| Compound | Space group | Case | Theory | Remark | Result |
|---|---|---|---|---|---|
| V3GeN | Cmcm | - | r²SCAN | - | net magnetization 0.0 Bohr magnetons per atom |
| orthorhombic AcPd$_2$Al | No. 63 | - | r²SCAN | - | average volume per atom 24 Å^3/atom |
| 4H-SiC, doped with 10^17 cm⁻³ Al, grown at 1800 °C with anion share 0.7 | - | - | VASP (PBEsol) | - | log10 hole carrier concentration (cm-3) 16.73; log₁₀ of the concentration of compensating charges in cm⁻³ 13.63; supersaturation in energy terms -1.81 eV |
| tetragonal ZrCuSiAs | No. 129 | - | r²SCAN | - | E$_{form}$ -0.7 eV/atom |
| GdThCN | P4/mmm | - | r²SCAN | the magnetic order is undecided | largest atom-resolved magnetic moment 6.95 Bohr magnetons; volume magnetization μ$_{0M}$ 1.16 T; absolute spin polarisation at the Fermi level 3 %; ferromagnetic stabilization energy relative to the lowest competing magnetic order 3 meV per magnetic atom |
| VTc | Pm-3m | (100) surface | PBE | - | γ$_{surf}$ 3.3 J m-2 |
| hexagonal Li$_2$PdSi$_3$ | No. 194 | H at an interstitial site ($\mathrm{H_{i}}$) | r²SCAN | - | H–host binding energy for a single guest atom -0.97 eV; V(host + one H atom) − V(host) 4.9 Å^3; net cell magnetic moment change ΔM for one added H atom 0.00 Bohr magnetons |
| LiMgCl3 | P-31m | - | HSE06 | - | calculated E$_g$ 6.7 eV |
| SnS with 30% SnSe, doped with 10^19.6 cm⁻³ Na, grown at 300 °C with anion share 1 | - | - | VASP (PBEsol) | - | log10 hole carrier concentration (cm-3) 19.61; acceptor energy level 0.00142 eV; supersaturation in energy terms -0.169 eV |
| CaMgSi | Pnma | - | r²SCAN | - | density 2.25 g/cc; E$_{compound}$ − E$_{competing}$ phases -80 meV per atom; cohesive energy 3.33 eV/atom |
| monoclinic ordered Hf$_{0.5}$Zr$_{0.5}$O$_2$ | No. 4 | - | r²SCAN | - | E$_{form}$ -3.8 eV/atom |
| Y2Rh2In | P4/mbm | - | r²SCAN | - | net magnetization 0.0 Bohr magnetons per atom |
| carbon in Al$_{35}$Ga$_9$B$_4$N$_{48}$ | - | - | HSE (32% exact exchange) with Kumagai-Oba charge correction | - | energy depth of the (+/−) defect level 1.38 eV; U parameter of the defect centre 1.01 eV |
| hexagonal Tb$_2$ThAl$_6$ | No. 191 | H at an interstitial site ($\mathrm{H_{i}}$) | r²SCAN | 4f moments left out | H–host binding energy for a single guest atom 0.23 eV; V(host + one H atom) − V(host) 1.1 Å^3; net cell magnetic moment change ΔM for one added H atom 0.00 Bohr magnetons |
| cubic NbICl | No. 216 | - | HSE06+D3 | - | net magnetization 0.0 Bohr magnetons per atom |
| cubic TiPdPb | No. 216 | - | r²SCAN+rVV10 | - | average volume per atom 20 Å^3/atom |
| Ge, doped with 10^19.75 cm⁻³ Al, grown at 675 °C with 10^−1.5 bar of hydrogen, annealed at 675 °C | - | - | HSE (25% exact exchange in Si, 33% in Ge) defect energies with mass action | an upper limit | log₁₀ of the concentration of compensating charges in cm⁻³ 12 |
| antiperovskite Sc3InB | Pm-3m | (100) surface | r²SCAN+rVV10 | - | γ$_{surf}$ 1.4 J m-2 |
| trigonal SrAlSiH | No. 156 | - | HSE06 | - | calculated minimum vertical gap between the valence and conduction bands 1.73 eV |
| monoclinic Cs$_2$KAlO$_3$ | No. 12 | - | r²SCAN | - | average volume per atom 21 Å^3/atom |
| tetragonal ScCuGe$_2$ | No. 129 | - | r²SCAN | - | E$_{form}$ -0.4 eV/atom |
| copper deposited on the (100) surface of palladium at 300 K and 0.02 monolayers per second | - | - | PBE hop and exchange barriers with kinetic Monte Carlo | - | atoms exchanged into the seed 0.0 % |
| WC-type ZrS | P-6m2 | (10-10) surface | r²SCAN | - | γ$_{surf}$ 1.6 J m-2 |
| orthorhombic ZnTiN$_2$ (zinc titanium nitride) | No. 26 | - | r²SCAN+rVV10 | - | E$_{form}$ -1.1 eV/atom |
| Rb2CdF4 | I4/mmm | - | r²SCAN, averaged at 300 K | - | mean hole effective mass m$_h$* 1.63 m_0 |
| trigonal Na2ThF6 | P321, no. 150 | - | r²SCAN | - | E$_{form}$ -3.8 eV/atom |
| tetragonal Rb$_2$ZnHfO$_4$ | No. 82 | - | r²SCAN | - | average volume per atom 18 Å^3/atom |
| trigonal Rb$_2$ZrF$_6$ (rubidium hexafluorozirconate) | No. 164 | - | r²SCAN | - | calculated E$_g$ 7.6 eV |
| hexagonal SrGa$_2$ (strontium digallide) | No. 191 | - | r²SCAN | - | net magnetization 0.0 Bohr magnetons per atom |
| trigonal CuS (cupric sulfide) | No. 164 | - | r²SCAN | - | net magnetization 0.0 Bohr magnetons per atom |
| hexagonal Y$_2$B$_2$Cl | No. 187 | face: (0 0 1) | r²SCAN, with faces that a learned potential relaxed and DFT didn't | - | nanoparticle formation energy ΔE$_f$ at a size of 5 nm, using slab models relaxed only with a machine-learned interatomic potential -0.952 eV/atom |
| cubic CaPt | No. 221 | - | PBE | - | net magnetization 0.0 Bohr magnetons per atom |